Crystal	Space group	System	Method	Remark	Common logarithm of the vacancy content per matrix atom that puts half of the N in N–vacancy complexes at 100 °C	Common logarithm of the vacancy content per matrix atom that puts half of the N in N–vacancy complexes at 400 °C	Common logarithm of the vacancy content per matrix atom that puts half of the N in N–vacancy complexes at 800 °C
Al$_{3}$Sc	Pm$\bar{3}$m	N bound to the Sc vacancy	r2SCAN+rVV10 on rescaled r2SCAN geometries	not checked against measurements	-4.5	-2.9	-2.1
NiSi	Pnma	N bound to the Si vacancy	r2SCAN meta-GGA	not checked against measurements	-9.7	-5.6	-3.7
IrSi	Pnma	N bound to the Si vacancy	RPBE on rescaled r2SCAN geometries	not checked against measurements	-13.3	-7.7	-5.1
RhAl	Pm$\bar{3}$m	N bound to the Al vacancy	r2SCAN+rVV10 on rescaled r2SCAN geometries	not checked against measurements	-3.8	-2.5	-1.8